Formula, Case, Theory, Remark, in-plane infrared intensity I_x + I_y per cell [km/mol]
hydroxylated (101) face of α-cristobalite SiO2 with 4.9 OH nm⁻² present as single silanols, "band of the O-H stretch of weakly hydrogen-bonded OH bonded to Si (the lower in wavenumber of 2 such; one mode per cell) at the reacting site after the step Hf-O-H* + AlMe3 → Hf-O-AlMe2* + CH4 (earlier: HfCl4 binds at O-H and loses Cl as HCl, then H2O replaces the grafted group's Cl with OH, releasing HCl (three times)), cell area 1.6 nm²", GGA-PBEsol, "not checked against measurements; the product may have lower forms; rough, from few k-points", 510